The adsorbed product of the step O-ZnMe* + O3 → O-Zn(OOOMe)* (earlier: ZnMe2 binds at O-H and loses Me as CH4) on α-cristobalite SiO2(101) surface with 4.9 single silanol groups per nm² (surface coverage 0.61 nm⁻²) was studied in r²SCAN on r²SCAN+rVV10 geometries (remark: the product may have lower forms), where its shift of the vacuum level by the adsorbate (relative to the adsorbate-free surface) equals -0.20 eV.

Within r²SCAN ΔSCF on r²SCAN+rVV10 geometries, a surface Zn atom (bonded to 3 O, and to N of the adsorbate; 1.2 Å below the adsorbate-free surface's top heavy atom) beside the adsorbed product of the step O-Ga(NMe2)2* + H2O → O-Ga(NMe2)(OH)* + HNMe2 (earlier: Ga(NMe2)3 monomer binds at O-H and loses NMe2 as HNMe2) on hydroxyl-covered wurtzite-type ZnO(0001) bearing 5.6 bridge-bonded OH groups per square nanometer (surface coverage 0.92 nm⁻²) (remark: its lab check passed, but had no case like this; the slab has an unscreened polarization field; the slab's own field lowers the top's lines by roughly 0.2 eV against the substrate's; the product may have lower forms) is found to have a core-level Zn 2p3/2 binding-energy shift (relative to the substrate's own line) of 0.23 eV and an initial-state part of the Zn 2p3/2 shift (relative to the substrate's own line) of 0.22 eV.

Within harmonic transition-state theory on optB88-vdW//rev-vdW-DF2, the reaction SiH3N(CH3)2* → SiH2N(CH3)2* + H* on Si/Ti-terminated Ti5Si3(0001) (remark: the same calculation in rev-vdW-DF2 missed its lab check on barriers; the program warned about an electronic state; it probably has a faster way to split) is found to have a log10 of the forward rate constant in s⁻¹ (200 °C) of 9.7, a log10 of the forward rate constant in s⁻¹ (300 °C) of 10.4, a log10 of the forward rate constant in s⁻¹ (400 °C) of 10.8, a log10 of the backward rate constant in s⁻¹ (300 °C, per site at unit coverages) of -0.2 and a log10 of the reaction probability per collision from the gas (300 °C) of 0.0.

Within rev-vdW-DF2, an ordered monolayer of the sulfonic acid C10H5F17O3S (R-SO3H → RSO3* + ½ H2, R = 1H,1H,2H,2H-perfluorodecyl) on bare Au(111) (3.43 molecules per nm², 1 per cell) (remark: this kind of calculation missed its lab check; such changes were mostly too negative; without the herringbone reconstruction) is found to have a change in work function on coating of 1.28 eV.

Within DD-RSH-CAM, Co on Zn's site in MgZnO2 (space group Pmc21) (an ordered alloy) is found to have a distance from the Co atom to its nearest neighbour, O (charge +2) of 1.78 Å, a displacement of the Co atom from the lattice site (charge +2) of 0.02 Å, a distance from the Co atom to its nearest neighbour, O (charge +1) of 1.85 Å, a displacement of the Co atom from the lattice site (charge +1) of 0.03 Å, a distance from the Co atom to its nearest neighbour, O (charge 0) of 2.00 Å and a displacement of the Co atom from the lattice site (charge 0) of 0.00 Å.

The Be-As pair (BeSi–AsSi) in 4H-SiC (4H polytype, charge 0, spin 1/2, on the hexagonal site of Si and the quasi-cubic site of Si, about C1 symmetry, nucleus: Si with 4 C at 1.86 to 1.90 Å, 1.86 Å from the atom with the most spin, the 3rd highest in isotropic coupling's size of 3 such) was studied in r²SCAN on HSE06 geometries, where its net spin on the atom (in its Voronoi cell) equals 0.001 electrons.

Within harmonic transition-state theory on RPBE//rev-vdW-DF2, the splitting of surface-bound SiH2Cl2 into adsorbed SiHCl2 and one hydrogen adatom on the silicon-terminated (112) face of tetragonal WSi2 precovered with 12.9 oxygen atoms per square nanometer (slab area 1.24 × 10⁻¹⁴ cm² per cell) (remark: the surface itself rearranges; the barrier may be too high, as the path starts above the reactants' lowest state; the layer rearranges into a higher form than its reference, and a lower one may exist; may include a further rebuilding of the surface; the reactant is unbound in this method, so this means little) is found to have a log10 of the forward rate constant in s⁻¹ (200 °C) of -10.7, a log10 of the forward rate constant in s⁻¹ (300 °C) of -6.8 and a log10 of the forward rate constant in s⁻¹ (400 °C) of -4.0.

O on P's site next to Si on In's site in zinc-blende InP (space group F-43m) (in its lowest form at each charge) was studied in DD-r²SCAN, where its lowest principal value of the elastic dipole (positive if it expands the crystal) (charge 0) equals -20.5 eV, its middle principal value of the elastic dipole (positive if it expands the crystal) (charge 0) equals -18.2 eV and its highest principal value of the elastic dipole (positive if it expands the crystal) (charge 0) equals -5.8 eV.

the second transition state in the aqueous cleavage of the Hf-O bond of Hf(OH)3-OZr(OH)3 (a cluster model of doped or mixed HfO2) by HF2⁻ (3 further explicit waters, etchant at 1 mol/L, a path on which the metal first binds the new group; at this point: Hf-F forms) was studied in B3LYP-D4/C-PCM, where its Hf-O distance (bond to the leaving group) equals 2.183 Å, its magnitude of the imaginary frequency equals 106 cm-1, its Hf-F distance (forming bond) equals 2.843 Å and its angle between the forming bond and the bond to the leaving group equals 59 degrees.

the gas-phase protolysis Pt(CH3O)F5 + CH3OH → Pt(CH3O)2F4 + HF was studied in r²SCAN-D4 on a saddle from the learned potential OrbMol-v2 (remark: not checked against measurements; DFT didn't confirm this saddle; a species has a lower, rearranged form; strong spin-orbit coupling is left out), where its transition-state electronic energy relative to the separated reactants (triplet path, step 1 of 2) equals 37.8 kJ/mol.

the splitting of adsorbed H2 into 2 adsorbed hydrogen atoms on the rhodium (111) surface carrying 4.0 CHC species per square nanometer (slab area 1.01 × 10⁻¹⁴ cm² per cell) was studied in optB88-vdW//rev-vdW-DF2 (remark: the same calculation in rev-vdW-DF2 missed its lab check on clean surfaces' barriers; the surface itself rearranges; an adsorbed state may be short-lived), where its activation barrier from the adsorbed reactant equals 0.00 eV.

Within TASK on r²SCAN geometries, cubic SrTiO3 (Pm-3m) with H on 1.23% of the O sites (6.2×10²⁰ cm⁻³) (periodic array of neutral dopants, at the undoped r2SCAN lattice, no spin-orbit coupling) (remark: the same calculation in HSE06 missed its lab check) is found to have a Fermi level above the valence band edge of 2.908 eV, an optical effective mass of the electrons of 0.778 m_e and a unscreened plasma energy of 1.05 eV.